Computed values

We ran TASK on interstitial O near the SiO₂/Si(111) interface (0.5 Å into the Si from interface 2, bonded to 2 Si at charge 0) (remark: one site in one model; shallow levels aren't counted) and found that its stable defect charge state q from VBM to CBM of Si is 0.00 e.